{"formula": "monoclinic HfO2", "sg": "P21/c", "case": "Mo on Hf's site, charge -2, spin 1, about C1 symmetry, nucleus: Mo with 6 O at 2.06 to 2.36 Å, part of the defect and with the most spin", "xc": "HSE06", "remark": "not checked against measurements; this charge is never the stable one; the sign means little, as η is near 1", "quadrupole coupling eQVzz/h of ⁹⁵Mo [MHz]": 4.22, "field-gradient asymmetry η": 0.92}